DFT results

Al₃TiN₄ (space group Pmn2₁) was studied in r2SCAN, where its density equals 3.50 g/cm³, its energy above competing phases equals 240 meV/atom and its cohesive energy equals 5.80 eV/atom.
Within r2SCAN, Sc₂Hf₆N₉ (space group P3̄1m) is found to have a density of 10.34 g/cm³, an energy above competing phases of 45 meV/atom, a cohesive energy of 7.20 eV/atom and a states at Fermi level of 0.21 per eV per atom.
zinc-blende GeSi (space group F-43m) was studied in r2SCAN, where its density equals 3.92 g/cm³, its energy above competing phases equals 14 meV/atom and its cohesive energy equals 4.26 eV/atom.
CuHg2InSe4 (space group Cm) was studied in r2SCAN+rVV10, where its density equals 7.03 g/cm³, its energy above competing phases equals 32 meV/atom and its cohesive energy equals 2.75 eV/atom.
Mg₃Pt (space group P6₃/mmc) was studied in r2SCAN, where its density equals 5.88 g/cm³, its energy above competing phases equals 17 meV/atom, its cohesive energy equals 3.31 eV/atom and its states at Fermi level equals 0.48 per eV per atom.
Within r2SCAN, C15 NbCo₂ (space group Fd3̄m) is found to have a density of 8.99 g/cm³, an energy above competing phases of 15 meV/atom, a cohesive energy of 5.36 eV/atom and a states at Fermi level of 0.69 per eV per atom.
Within r2SCAN+rVV10, Ca₇Cd₄Sb₄Te₅ (space group R3̄m) is found to have a density of 5.08 g/cm³, an energy above competing phases of 6 meV/atom and a cohesive energy of 3.46 eV/atom.
Co₃Sn₂S₂ (space group R3̄m) was studied in r2SCAN, where its density equals 7.36 g/cm³, its energy above competing phases equals 20 meV/atom, its cohesive energy equals 4.09 eV/atom and its states at Fermi level equals 0.25 per eV per atom. Experimentally, it has a density of 7.23 g/cm³ (rhombohedral, calculated from lattice parameters).